ClO₄RbSZn [P2₁/c, monoclinic] | r²SCAN | average Bader volume per Rb atom: 27.4 Å³ | average Bader volume per Zn atom: 11.4 Å³ | average Bader volume per S atom: 3.5 Å³ | average Bader volume per Cl atom: 36.1 Å³ | average Bader volume per O atom: 16.8 Å³
GeMn₅Ru₆ [Cmmm, orthorhombic] | r²SCAN | average Bader volume per Mn atom: 10.0 Å³ | average Bader volume per Ru atom: 16.4 Å³ | average Bader volume per Ge atom: 12.7 Å³
Na3PtSc3O8 [R-3m] | r²SCAN | average Bader volume per Na atom: 8.1 Å³ | average Bader volume per Pt atom: 13.1 Å³ | average Bader volume per Sc atom: 8.4 Å³ | average Bader volume per O atom: 15.1 Å³
Ba₃InPd₂ [P2₁/c, monoclinic] | r²SCAN | average Bader volume per Ba atom: 33.4 Å³ | average Bader volume per Pd atom: 37.0 Å³ | average Bader volume per In atom: 38.5 Å³
Na3Nd(BO3)2 [P21/c] | r²SCAN | average Bader volume per Na atom: 8.6 Å³ | average Bader volume per Nd atom: 16.0 Å³ | average Bader volume per B atom: 1.8 Å³ | average Bader volume per O atom: 16.9 Å³
C₁₉H₁₅N₃O [P1̄, triclinic] | r2SCAN+rVV10 | average Bader volume per C atom: 9.4 Å³ | average Bader volume per H atom: 6.4 Å³ | average Bader volume per O atom: 15.0 Å³ | average Bader volume per N atom: 18.6 Å³
Pd₂Sc₃ [P4/mmm, tetragonal] | r²SCAN | average Bader volume per Sc atom: 14.4 Å³ | average Bader volume per Pd atom: 26.0 Å³
KO₁₂Pu₃Rb₂ [R3̄m, rhombohedral] | r2SCAN+U | average Bader volume per Rb atom: 28.1 Å³ | average Bader volume per K atom: 18.8 Å³ | average Bader volume per Pu atom: 13.2 Å³ | average Bader volume per O atom: 16.4 Å³
C₁₄H₁₃BN₆ORuS [P1̄, triclinic] | r2SCAN+rVV10 | average Bader volume per Ru atom: 12.9 Å³ | average Bader volume per B atom: 1.9 Å³ | average Bader volume per C atom: 11.5 Å³ | average Bader volume per O atom: 20.5 Å³ | average Bader volume per N atom: 11.1 Å³ | average Bader volume per H atom: 7.1 Å³
YZr3 [P-6m2] | r²SCAN | average Bader volume per Y atom: 21.6 Å³ | average Bader volume per Zr atom: 26.2 Å³
Br₃ClINb [P1̄, triclinic] | r2SCAN+rVV10 | average Bader volume per Nb atom: 12.4 Å³ | average Bader volume per I atom: 43.8 Å³ | average Bader volume per Br atom: 34.7 Å³ | average Bader volume per Cl atom: 31.1 Å³
C₁₁H₁₂Cl₂N₂S₂ [Fdd2, orthorhombic] | r2SCAN+rVV10 | average Bader volume per C atom: 10.5 Å³ | average Bader volume per H atom: 4.8 Å³ | average Bader volume per N atom: 13.9 Å³ | average Bader volume per S atom: 24.0 Å³ | average Bader volume per Cl atom: 34.5 Å³
ordered Hf₀.₅Zr₀.₅Co₂B₂ [P4/mmm, tetragonal] | r²SCAN | average Bader volume per Hf atom: 11.5 Å³ | average Bader volume per Zr atom: 11.7 Å³ | average Bader volume per Co atom: 10.5 Å³ | average Bader volume per B atom: 9.0 Å³
Zr2SbS [R3m] | r²SCAN | average Bader volume per Zr atom: 15.3 Å³ | average Bader volume per Sb atom: 31.1 Å³ | average Bader volume per S atom: 21.9 Å³
MoN₆Zr₅ [C2/m, monoclinic] | r²SCAN | average Bader volume per Zr atom: 11.0 Å³ | average Bader volume per Mo atom: 13.7 Å³ | average Bader volume per N atom: 12.0 Å³
Ga₂In₂Sc₅ [Cmce, orthorhombic] | r²SCAN | average Bader volume per Sc atom: 13.2 Å³ | average Bader volume per In atom: 36.8 Å³ | average Bader volume per Ga atom: 29.6 Å³
Am₂CeN₃ [Immm, orthorhombic] | r²SCAN | average Bader volume per Ce atom: 17.3 Å³ | average Bader volume per Am atom: 18.5 Å³ | average Bader volume per N atom: 13.8 Å³
C₂₆H₃₆Al₂Cl₆N₂ [P1̄, triclinic] | r2SCAN+rVV10 | average Bader volume per N atom: 12.2 Å³ | average Bader volume per H atom: 6.7 Å³ | average Bader volume per Al atom: 4.4 Å³ | average Bader volume per C atom: 9.4 Å³ | average Bader volume per Cl atom: 34.8 Å³
Ca₃Pt₂Zn [Pnma, orthorhombic] | r²SCAN | average Bader volume per Ca atom: 15.1 Å³ | average Bader volume per Pt atom: 39.1 Å³ | average Bader volume per Zn atom: 19.6 Å³
CuFeGa₂Hf₂Ir₂ [P4̄m2, tetragonal] | r²SCAN | average Bader volume per Hf atom: 12.4 Å³ | average Bader volume per Fe atom: 13.0 Å³ | average Bader volume per Ir atom: 21.9 Å³ | average Bader volume per Cu atom: 13.2 Å³ | average Bader volume per Ga atom: 13.1 Å³
Li₈SnO₆ (octalithium stannate) [R3̄, rhombohedral] | r²SCAN | average Bader volume per Li atom: 2.9 Å³ | average Bader volume per Sn atom: 10.0 Å³ | average Bader volume per O atom: 16.2 Å³
Mo4Mn2Zn3C3 [C2/c] | r²SCAN | average Bader volume per Mo atom: 14.0 Å³ | average Bader volume per Mn atom: 10.7 Å³ | average Bader volume per Zn atom: 15.6 Å³ | average Bader volume per C atom: 9.3 Å³
Sc3Zr2Ni2 [C2/m] | r²SCAN | average Bader volume per Sc atom: 13.2 Å³ | average Bader volume per Zr atom: 24.0 Å³ | average Bader volume per Ni atom: 25.1 Å³
CuLa₂Ni₃Sb₄ [P4̄m2, tetragonal] | r²SCAN | average Bader volume per La atom: 22.4 Å³ | average Bader volume per Ni atom: 15.4 Å³ | average Bader volume per Cu atom: 15.1 Å³ | average Bader volume per Sb atom: 24.8 Å³
AuRhSe₃Sn [Cmcm, orthorhombic] | r²SCAN | average Bader volume per Au atom: 27.1 Å³ | average Bader volume per Rh atom: 16.0 Å³ | average Bader volume per Sn atom: 20.7 Å³ | average Bader volume per Se atom: 24.7 Å³
AgSTeY [P2₁, monoclinic] | r2SCAN+rVV10 | average Bader volume per Ag atom: 21.6 Å³ | average Bader volume per Y atom: 15.2 Å³ | average Bader volume per Te atom: 36.4 Å³ | average Bader volume per S atom: 27.9 Å³
Ca₅N₅Pa [C2/m, monoclinic] | r²SCAN | average Bader volume per Ca atom: 14.1 Å³ | average Bader volume per Pa atom: 17.2 Å³ | average Bader volume per N atom: 19.3 Å³
AgGa₄IrY₂ [Amm2, orthorhombic] | r²SCAN | average Bader volume per Y atom: 15.4 Å³ | average Bader volume per Ir atom: 25.1 Å³ | average Bader volume per Ag atom: 21.3 Å³ | average Bader volume per Ga atom: 17.8 Å³
argyrodite Ag₉GaSe₆ [P2₁3, cubic] | r²SCAN | average Bader volume per Ag atom: 19.9 Å³ | average Bader volume per Ga atom: 13.8 Å³ | average Bader volume per Se atom: 26.2 Å³
Ge₃IrLa₄ [Pmm2, orthorhombic] | r²SCAN | average Bader volume per La atom: 24.6 Å³ | average Bader volume per Ir atom: 29.6 Å³ | average Bader volume per Ge atom: 27.5 Å³
Mo₈Ta₃W [Immm, orthorhombic] | r²SCAN | average Bader volume per Ta atom: 15.1 Å³ | average Bader volume per W atom: 17.6 Å³ | average Bader volume per Mo atom: 16.4 Å³
Sr2MgPd4Ga3 [P-4m2] | r²SCAN | average Bader volume per Sr atom: 18.8 Å³ | average Bader volume per Mg atom: 7.2 Å³ | average Bader volume per Pd atom: 26.0 Å³ | average Bader volume per Ga atom: 18.2 Å³